First-principles data

Calculations on an O atom (bonded to 1 In and 2 Ga at 1.86 to 2.12 Å) in a-InGaZnO4 at a low density of 5.24 g/cm³ (defect-free, quenched sample 5) with r2SCAN with semicore states (remark: such values missed their lab check; a learned potential made the glass) yield an electric quadrupole coupling constant C_Q of the O-17 nucleus of 5.44 MHz.